With DD-r2SCAN, we obtain for B on Si's site next to a vacancy of Si in diamond cubic Si in Fd-3m (in its lowest form at each charge) a relaxation volume (charge 0) of -21.6 Å³, a slope of the formation energy with tensile biaxial strain in the (001) plane (charge 0, minimum over orientations) of 126 meV/%, a slope of the formation energy with tensile biaxial strain in the (001) plane (charge 0, maximum over orientations) of 254 meV/%, a slope of the formation energy with tensile strain under uniaxial stress along [110] (charge 0, minimum over orientations) of 21 meV/% and a slope of the formation energy with tensile strain under uniaxial stress along [110] (charge 0, maximum over orientations) of 217 meV/%.

Calculations on the N–vacancy complex (N_O–V_O) in monoclinic gallia (charge +2, spin 1/2, on the O site with 4 Ga at a mean 2.01 Å and the O site with 3 Ga at a mean 1.87 Å, about C1 symmetry, nucleus: Ga with 3 O at 1.83 to 1.87 Å and 1 N at 1.90 Å, 1.9 Å from the atom with the most spin) with r2SCAN on HSE06 geometries yield a quadrupole coupling eQVzz/h of ⁶⁹Ga of 12.8 MHz and a net spin on the atom (in its Voronoi cell) of -0.003 electrons.

With DFT (r2SCAN), we obtain for O hopping between interstitial positions in Ru2Al3 in I4/mmm (highest-energy TS for 3D migration, O coordination: 3 Al + 2 Ru) a Bader charge of O of -1.54 e and a Bader volume of O of 9.6 Å³.

With RPBE on rescaled r2SCAN geometries, we obtain for cleavage through a sheet of Nb on Al sites in the (111) plane of aluminum in Fm-3m (Γ_Nb = 3.63 nm⁻² (1 per 4 primitive 2D cells), cell charge q = 0, cleaved between atomic planes spaced by 2.30 Å) (remark: not checked against measurements) a change in the rigid work of separation per Nb atom (from the pure crystal's) of 0.57 eV, a peak traction (in rigid separation, estimated at r2SCAN's peak opening) of 13.0 GPa and a relative change in the peak traction (from the pure crystal's, estimated at r2SCAN's peak opening) of 20.4 %.

With rev-vdW-DF2, we obtain for adsorbed CHC(C)OH on Cu(111) a net Bader charge on the adsorbate of -0.90 e, a work function change on adsorption (one adsorbate per 0.9 nm²) of -0.22 eV and a highest harmonic wavenumber of the adsorbate of 3587 cm-1.

With r2SCAN+rVV10, we obtain for a 3-atom Al cluster on Ru(0001), with a full layer of H in fcc hollows (lowest-energy isomer identified, without surface reaction) (remark: this method missed its lab check; rests on an intact structure that is metastable against reacting with the surface) a binding energy per atom against isolated adatoms (positive if bound) of 0.49 eV, an energy to detach one atom as an isolated adatom of 0.70 eV, an energy per atom relative to the bulk metal of 0.24 eV and a binding energy per atom against free atoms (positive if bound) of 3.50 eV.

Calculations on P on N's site in BN in F-43m with r2SCAN with HSE06 band edges (remark: the host's gap may be too narrow) yield a transition level above valence band (+1/0) of 0.72 eV and a transition level below conduction band (+1/0) of 5.07 eV.

With r2SCAN + Boltzmann transport with a constant relaxation time, we obtain for cesium graphite in P6/mmm (r²SCAN geometry) (remark: this method missed its lab check on Hall coefficients for a constant mean free path; so anisotropic that a polycrystal's value can lie far from the mean) an ordinary weak-field Hall coefficient at 295 K (negative if electron-like) (field along a) of -5.03 ×10⁻¹⁰ m³/C, an ordinary weak-field Hall coefficient at 295 K (negative if electron-like) (field along c) of 2.54 ×10⁻¹⁰ m³/C and an ordinary weak-field Hall coefficient at 295 K (negative if electron-like) (averaged over directions) of -2.50 ×10⁻¹⁰ m³/C.

With PBEsol ΔSCF on r2SCAN+rVV10 geometries, we obtain for a C atom (in C9H24HfN3O3; bonded to 3 H and N; one of 3 alike) of the adsorbed product of the step O-Hf(NEtMe)3* + O3 → O-Hf(NEtMe)2(NMeCHMe-OOOH)* (earlier: Hf(NEtMe)4 binds at O-H and loses NEtMe as HNEtMe) on low-cristobalite SiO2 (101) facet terminated by single silanols at 4.9/nm² (surface coverage 0.61 nm⁻²) (remark: not checked against measurements; the product may have lower forms) a core-level C 1s binding-energy shift (relative to C bonded to 3 H and N in gaseous Hf(NEtMe)4) of 0.06 eV.

Calculations on tetragonal (P42/nmc) ZrO2 with Co on 3.12% of the cation sites and compensating vacancies on 1.56% of the O sites (stress-free, one quasi-random Zr31CoO63 cell) with DFT (r2SCAN) (remark: the same calculation in r2SCAN+rVV10 missed its lab check) yield an energy relative to the polar Pca21 phase of 20.1 meV per formula unit.

With r2SCAN+rVV10 on rescaled rev-vdW-DF2 geometries, we obtain for substitutional Ni at a top-layer Si site of the Si-terminated NiSi2(111) surface (Ni shifts off the site during geometry optimization) (remark: the same calculation in rev-vdW-DF2 missed its lab check on pure metals) a substitution energy (Ni taken from ferromagnetic solid Ni, Si returned to solid Si) of 0.77 eV and a segregation energy (from the like site 4.6 Å deep, negative if this site is favored) of 1.11 eV.

Calculations on the TaN(10-11) surface reaction TaNCl3* → TaNCl2* + Cl* (ε phase, N-terminated slab) with rev-vdW-DF2 (remark: this method puts whole depositions too far uphill) yield a reaction energy (each species adsorbed separately) of -0.69 eV.

With RPBE//rev-vdW-DF2, we obtain for the reaction MoI4(g) + 6 SiH2I2(g) → MoSi2(s) + 4 SiI4(g) + 6 H2(g) (remark: this method missed its lab check, putting depositions too far uphill) an electronic reaction energy of -2.20 eV, a reaction free energy with each gas at 1 bar (200 °C) of -3.07 eV, a reaction free energy with each gas at 1 bar (300 °C) of -3.22 eV and a reaction free energy with each gas at 1 bar (400 °C) of -3.38 eV.

Calculations on the etch step (*N)2(*NH)SnF + HF(g) → (*N)2SnF2···*NH2 (HF adding across the Sn-N back bond (to *NH); Sn in place of the reacting Si atom) on β-Si3N4(0001) with surface group densities of 6.0 nm⁻² for NH2 and 6.0 nm⁻² for NH (lateral cell size: 1.50 nm²) with r2SCAN+rVV10 yield a highest occupied level of the slab (before the step, relative to vacuum) of -4.54 eV, a lowest unoccupied level of the slab (before the step, relative to vacuum) of -0.92 eV and a change in the cell's outward dipole (with the products adsorbed, from the surface before the step) of -0.13 e Å.

With hybrid DFT (HSE06), we obtain for Cu on Al's site in rhombohedral LaAlO3 in R-3c (in its lowest form at each charge) (remark: rough, as the host's stress is far from linear; not checked against measurements) a pressure coefficient of the transition level's height above the valence band (-1/-2) of 40 meV/GPa and a pressure coefficient of the transition level's depth below the conduction band (-1/-2) of -49 meV/GPa.

Calculations on the aqueous conversion of [Pb(CH2N5)(H2O)4]⁺ (roughly square pyramidal, singlet, ligand bound by 1 ring N) to [Pb(CH2N5)(H2O)3]⁺ (seesaw, singlet, ligand bound by 1 ring N) (balanced by liquid water; ligand, in any protonation state: 5-aminotetrazolate) with LC-ωPBE-D3(BJ)/SMD//B3LYP-D4 with no outer waters (remark: not checked against measurements) yield a standard Gibbs energy change at 25 °C of 0.3 kJ/mol.

Calculations on the gas-phase reaction La(vinyl)3 → LaH(vinyl)2 + C2H2 with CCSD(T)//PBE0-D3(BJ) (remark: not checked against measurements; the saddle lies below the separated products) yield an activation enthalpy at 298 K (one step) of 150.1 kJ/mol.

With r2SCAN+rVV10, we obtain for an unsupported 8-cation-layer (101) slab cleaved from ferroelectric o-Hf0.5Zr0.5O2 (Pca21) (polarization along c, alternating Hf and Zr planes, 1 O replaced by NH per 37 Å² cell on each surface) (remark: not checked against measurements) a spacing between cation layers 7 and 8 (counted from the polarization's positive face) of 1.572 Å.

With DFT (PBEsol), we obtain for polar orthorhombic (Pca21) HfO2 with C on 6.25% of the cation sites (stress-free, one quasi-random Hf30C2O64 cell, single domain, axis 1 the long one and 3 along the polarization as counted from fluorite) (remark: not checked against measurements) an elastic constant C44 of 76 GPa, an elastic constant C55 of 76 GPa and an elastic constant C66 of 109 GPa.

Calculations on the initial uptake of bis(ethylcyclopentadienyl)ruthenium after the inhibitor CF3COOH (100 Pa; a layer with a one-molecule gap in each cell wherever it stays) on bare Cu(111) versus methylated amorphous SiO2 (a model of SiOCH), with 2.8 Si-CH3 and 1.4 OH per nm² (precursor at 10 Pa) with transition-state theory on r2SCAN+rVV10 (no better than guessing on published processes) (remark: this method missed its lab check on sticking probabilities; first steps on ideal surfaces, not a film's selectivity; one patch of a glass that a learned potential made; the limits are for a further step that takes 1 s or no time; the slab may have a lower form; this approach missed its lab check on selectivity; uptake on Cu(111) is rough; uptake on SiOCH may be too high) yield a lower limit of log10 of the uptake rate on Cu(111) over that on SiOCH (150 °C) of 10.1 and a upper limit of log10 of the uptake rate on Cu(111) over that on SiOCH (150 °C) of 14.1.

With transition-state theory on optB88-vdW//r2SCAN+rVV10, we obtain for the reaction [C2H5O]* + Mo(PhEt)2 → [C2H5O]Mo(PhEt)* + PhEt (Mo(PhEt)2 = bis(ethylbenzene)molybdenum) at a full inhibitor layer of ethanol (bound by EtOH + OH* → C2H5O* + H2O; 5.4 per nm²) on a-Al2O3 with a surface OH coverage of 7.2 per nm² (in-plane cell area 1.11 nm², pressure of the gas 10 Pa) (remark: not checked against measurements; an unconfirmed saddle; one patch of a glass that a learned potential made; the slab has a lower form; with estimated vibrations) a log10 of the reaction probability per collision (250 °C) of -23.8.

Calculations on a C atom (in CH3; bonded to 3 H, and to 3 Mo of the surface) of reacted GaMe3 (split into C2H6Ga (on O) and CH3 (on Mo)) on Mo(110), with half a layer of O in threefold hollows (2×1) (coverage 0.89 per nm²) with r2SCAN+rVV10 (remark: other products may be lower) yield a shortest bond length C-H of 1.10 Å, a longest bond length C-H of 1.11 Å, a shortest bond length C-Mo (to the surface) of 2.28 Å, a longest bond length C-Mo (to the surface) of 2.66 Å and a height above the adsorbate-free surface's top heavy atom of 0.7 Å.

Calculations on Pd2B in Pnnm with rev-vdW-DF2 (remark: not checked against measurements; counts from a falsely ferromagnetic state of an element) yield an energy of formation of -0.26 eV/atom.

With DFT (r2SCAN), we obtain for Sc on Si's site next to interstitial C in 4H-SiC in P63mc (4H polytype, charge +1, Cs symmetry, atom: the defect's C, with 1 C, 1 Si and 1 Sc as neighbours) a single-atom (Einstein) wavenumber (stiffest axis, with all other atoms held) of 1280 cm-1, a single-atom (Einstein) wavenumber (middle axis, with all other atoms held) of 596 cm-1 and a single-atom (Einstein) wavenumber (softest axis, with all other atoms held) of 372 cm-1.